According to DD-r2SCAN, W at the Hf position in monoclinic HfO2 (#14) (net spin 2 μB at charge -2 and 1 μB at charge -3, in a metastable form at charge -3) (remark: one charge is never the lowest (negative U); the same atoms are lower as another defect; such values missed their lab check) has a vertical photoionisation energy for electron release from charge state -3 of 1.39 eV.